First-principles data

Calculations on the gas-phase protonolysis TS for TiCl3F + HCl → TiCl4 + HF (singlet path) with ωB97X-D3(BJ) yield a length of the breaking Ti–F bond of 1.98 angstrom, a bond order (Mayer) of the Ti–F bond undergoing cleavage of 0.52, a length of the breaking H–Cl bond of 1.52 angstrom, a bond order (Mayer) of the H–Cl bond undergoing cleavage of 0.51, a Ti···Cl separation in the nascent bond of 2.52 angstrom and a Mayer bond order of the forming Ti-Cl bond of 0.62.

With ωB97M-V/SMD//B3LYP-D4, we obtain for the first transition state in the aqueous oxidation of the Si-Ge bond of SiH(OH)2-GeH3 (a cluster model of SiGe) by H2O2 with HCl (3 further explicit waters, etchant at 1 mol/L, its parts already together, multistep oxidation; at this point: Si-O forms and H transfer) a WBI(Si–Ge_leaving) of 0.92, an IAO charge on the central Si atom of 1.23 e, a leaving Ge atom charge (IAO) of 0.17 e and a WBI of the forming Si–O bond of 0.26.

Calculations on CH2CHCCH* on Al-terminated Ni2Al3(10-11) with RPBE//rev-vdW-DF2 (remark: the same calculation in rev-vdW-DF2 missed its lab check on binding energies) yield a free energy of adsorption with harmonic vibrational contributions at 200 °C and 10 Pa of -1.20 eV, a free energy of adsorption with harmonic vibrational contributions at 300 °C and 10 Pa of -0.90 eV and a free energy of adsorption with harmonic vibrational contributions at 400 °C and 10 Pa of -0.59 eV.

Calculations on Mo diffusion along the coincidence interface of Ru(0001) with Ta-terminated WC-type TaN(0001) (matched at 16:13 surface cells, rotated by 13.9°, TaN strained by 2.2% and 2.2%) with GGA-PBEsol (remark: the same calculation in r2SCAN missed its lab check; an idealized interface; metastable, as the host can rebuild around the defect) yield an Ea along [2-1-10], with any defect formation energy included of 4.41 eV, an Ea along [01-10], with any defect formation energy included of 4.41 eV, a minimum activation energy over directions, referenced to bulk diffusion of -1.14 eV and a Qgb,min − Q_bulk + E_seg of -1.26 eV.

Calculations on an O atom (bonded to 3 Ga; 3.46 Å from the defect) at an O vacancy (charge 0; the missing O was bonded to 3 Ga; nearest metals Ga at 1.6 Å, Ga at 1.7 Å, Ga at 2.3 Å, Ga at 2.9 Å and Ga at 3.1 Å) in a-In-Ga-O (cation ratio In:Ga = 1:2) with r2SCAN meta-GGA (remark: such values missed their lab check; a learned potential made the glass) yield a NQCC C_Q for ¹⁷O of 4.80 MHz and an EFG tensor asymmetry of 0.38.

Calculations on P on the Ge site adjacent to a missing Ge atom in quartz-type GeO2 (charge -1, C1 symmetry, atom: the defect's O, with 1 O and 1 Ge as neighbours) with r2SCAN meta-GGA (remark: further local modes may be missing) yield a largest wavenumber from the one-atom partial Hessian (rest of the lattice frozen) of 685 cm^-1, a second-highest vibrational wavenumber from the single-atom partial Hessian (all other atoms frozen) of 547 cm^-1 and an Einstein wavenumber along the softest principal axis (all other atoms fixed) of 180 cm^-1.

Calculations on a surface Hf atom (bonded to 4 F and 4 O; 2.2 Å below the adsorbate-free surface's top heavy atom) beside intact adsorbed H2O on fluorinated monoclinic HfO2(-111) with a surface F density of 18.3 × 10¹⁴ cm⁻² (coverage 0.76 per nm²) with r2SCAN+rVV10 (remark: the surface is metastable, as it has a lower form; a bond of the surface opens) yield a min. Hf-F bond distance of 1.94 angstrom, a longest Hf-F bond distance of 2.21 angstrom, a min. Hf-O bond distance of 2.09 angstrom and a longest Hf-O bond distance of 2.38 angstrom.

With PBEsol on r2SCAN geometries, we obtain for interstitial Ni in a-SiCN:H with 39 at.% H (charge 0, mean over cells) (remark: not checked against measurements; the glass is a bond-switching model) a migration barrier over 10 Å from the lowest-energy site of 1.52 eV.

Calculations on *CoH(PF3)3 → *Co(PF3)3 + *H over Co(0001) with RPBE//rev-vdW-DF2 yield a transition-state energy relative to the adsorbed reactant of 0.27 eV.

With r2SCAN with a full core hole, we obtain for an O atom (neighbours Zn at 1.97 Å (which has 4 O), Zn at 2.01 Å (5 O), Zn at 2.01 Å (4 O), In at 2.21 Å (5 O)) in a-In-Zn-O (cation ratio In:Zn = 1:5) (defect-free, quenched sample 4, 1 eV broadening, energy scale calibrated to ZnO's measured peak) (remark: such values missed their lab check; a learned potential made the glass) an oxygen K-edge XAS onset (0.25 Mb cross-section threshold) of 531.69 eV, a spectral centroid Ec of the oxygen K-edge absorption in the range 528 to 548 eV of 538.58 eV, an O K-edge XAS peak position (1st of 3 peaks) of 533.0 eV, a photon energy of O K-edge absorption peak 2 of 3 of 535.0 eV and an oxygen K-edge NEXAFS peak position (3rd peak out of 3) of 538.4 eV.

Calculations on the band of the bend of CH bonded to two C and two Mo (mixed with the C-C stretch of CH bonded to two C and two Mo; the 3rd highest in wavenumber of 7 such; 2 modes per cell) at the reacting site after the step RuCp2 → Ru(C5H5)* + C5H5* on clean (110) surface of molybdenum (1.1 nm² cell) with r2SCAN+rVV10 (remark: not checked against measurements; the product may have lower forms) yield a surface-normal component of the infrared intensity per cell of 0.1 km/mol.

Calculations on the band of the skeletal bend at C bonded to O and W (mixed with the skeletal bend at W bonded to four C and four Ru; the higher in wavenumber of 2 such; 2 modes per cell) at the reacting site after the step W(CO)5* → W(CO)4* + CO* (earlier: W(CO)6 dissociates at its bond to CO) on clean (0001) surface of ruthenium (1.0 nm² cell) with r2SCAN+rVV10 (remark: such values missed their lab check in r2SCAN+rVV10; the product may have lower forms) yield a lowest harmonic frequency in the band of 502 cm^-1 and a harmonic wavenumber of the highest mode in the band of 518 cm^-1.

With r2SCAN meta-GGA, we obtain for bismuth impurity atoms dissolved in AlRh (Pm-3m, cubic) (rich limits set by the pure elements or spontaneous vacancies, ignoring other compounds) (remark: this method missed its lab check; may not be converged with the cell's size; this route is in doubt) an equilibrium activation energy for diffusion by the Rh vacancy mechanism, relative to its most stable site (Rh-rich limit) of 8.33 eV and an equilibrium activation energy for diffusion by the Rh vacancy mechanism, relative to its most stable site (Al-rich limit) of 3.01 eV.

Calculations on the band of the antisymmetric N-H stretch of weakly hydrogen-bonded NH2 bonded to Si (3 modes per cell) at the reacting site before the step N-H* + SiPh(OMe)3 → N-SiPh(OMe)2* + MeOH on β-Si3N4(0001) functionalized with NH2 at 6.0/nm² and NH at 6.0/nm² (1.5 nm² cell) with GGA-PBEsol (remark: not checked against measurements) yield a surface-normal component of the infrared intensity per cell of 23 km/mol.

Calculations on the reaction Ga(CH3)2* → GaCH3* + CH3* (decomposition of an adsorbed fragment; the group's CH3 moves to a surface Ge atom that is three or more bonds from its site, and its Ga atom bonds to a surface Ge atom that is two bonds from its site) at the two atoms of one dimer (Ge-Ga(CH3)2 and Ge-CH3) on Ge(001) 2×1 surface without co-adsorbates (2.56 nm² cell) with transition-state theory on HSE06-D3(BJ)//r2SCAN+rVV10 (remark: r2SCAN+rVV10 missed its lab check on barriers; may be too high, as neighbouring dimers tilt alike at a saddle) yield a log k (base 10, s⁻¹), 300 °C of 7.1, a log k (base 10, s⁻¹), 400 °C of 7.8 and a log k (base 10, s⁻¹), 500 °C of 8.4.

Calculations on Al in an interstitial position in tetragonal TiBaO3 with DD-RSH-CAM (remark: the perfect host is probably unstable at 0 K; a lower state may be missing; this method missed its lab check) yield a (+2/+3) thermodynamic transition level below the conduction band edge of 0.26 eV.

Calculations on Al on the Ga site adjacent to Be in an interstitial position in wurtzite GaN (P63mc, hexagonal) (charge +2, Cs symmetry) with HSE06 at r2SCAN's lattice (remark: further local modes may be missing) yield a mean separation of the defect's beryllium atom from 3 neighbouring nitrogen atoms of 1.673 angstrom and a mean separation of the defect's aluminum atom from 2 neighbouring nitrogen atoms of 1.846 angstrom.

Calculations on the reaction Ni(CH3C(O)CHC(CH2)O)* → Ni* + CH3C(O)CHC(CH2)O* on Ni/Si-terminated NiSi(010) (axes b < a < c) with optB88-vdW//rev-vdW-DF2 (remark: the same calculation in rev-vdW-DF2 missed its lab check) yield a transition-state energy relative to the adsorbed reactant of 0.19 eV.

With HSE06 on r2SCAN geometries, we obtain for a Ga atom (bonded to 5 O; 3.47 Å from the defect) at interstitial H (charge -1; as a hydroxyl; nearest metals Zn at 2.3 Å, Ga at 2.3 Å, In at 2.5 Å, Ga at 2.8 Å and Ga at 3.0 Å) in In-Ga-Zn oxide (amorphous, 1:4:1 metal atomic ratio) (remark: such values missed their lab check; a learned potential made the glass; metals trap two of the electrons, and in HSE06 such forms are almost never as stable as charge +1) a ⁷¹Ga NMR quadrupolar coupling parameter C_Q of 9.7 MHz.

Calculations on a Mg atom (in C5H5MgO3; bonded to C, and to 4 O of the surface) of the adsorbed product of the step O-Mg(C5H5)* + O3 → O-Mg(C5H5O3)* (earlier: MgCp2 binds at O-H and loses Cp as CpH) on SiO2(101) (α-cristobalite, single SiOH: 4.9 nm⁻²) (coverage 0.61 per nm²) with PBEsol ΔSCF on r2SCAN+rVV10 geometries (remark: its lab check passed, but had no case like this; its calibration, in a metal, may not carry over; the product may have lower forms) yield a Mg 2p3/2 binding energy (referenced to the vacuum level of the adsorbate-free surface, calibrated to one measured line) of 55.72 eV.

Calculations on one added water molecule (whole or as two hydroxyls) in amorphous In-Zn oxide (In:Zn = 5:1) (at a site beside a void where it rests at charge 0 as two hydroxyls, with O bonded to Zn at 2.00 Å, In at 2.27 Å, In at 2.28 Å, and O bonded to Zn at 2.10 Å, In at 2.20 Å, In at 2.22 Å) with DD-PBE0 (remark: a learned potential made the glass; not checked against measurements, and a related check on crystals missed; one site in one model; includes a lasting rearrangement of the glass) yield an energy of two hydroxyls relative to the intact molecule of -0.75 eV.

With PBE0-D3(BJ)//ωB97X-D3(BJ), we obtain for the gas-phase dissociative electron attachment e⁻ + Cu(dmae)2 → Cu(dmae)⁻ + dmae (dmae: 2-dimethylaminoethoxo) (remark: not checked against measurements) a 0 K thermochemical limit for the reaction of 3.08 eV.

With HSE06 (relaxed in HSE06), we obtain for the O2 interstitial in amorphous Ga-Zn oxide with a cation ratio of Ga:Zn = 5:1 (mean over sites beside voids) (remark: a learned potential made the glass; not checked against measurements, and a related check on crystals missed) a (−2/0) thermodynamic transition level below the conduction band edge of 1.02 eV, a (−1/0) thermodynamic transition level below the conduction band edge of 1.14 eV and a (−2/−1) thermodynamic transition level below the conduction band edge of 0.91 eV.

With HSE06 on r2SCAN geometries, we obtain for a Zn atom (bonded to 3 O; to 4 O without the defect; 2.38 Å from the defect) at interstitial H (charge -1; as a hydroxyl; nearest metals Zn at 2.2 Å, Zn at 2.4 Å, Ga at 2.4 Å, Zn at 2.7 Å and Zn at 2.8 Å) in In-Ga-Zn oxide (amorphous, 1:3:6 metal atomic ratio) (remark: such values missed their lab check; a learned potential made the glass; metals trap two of the electrons, and in HSE06 such forms are almost never as stable as charge +1; includes a lasting rearrangement of the glass) a ⁶⁷Zn quadrupole coupling constant (C_Q) of 20.6 MHz.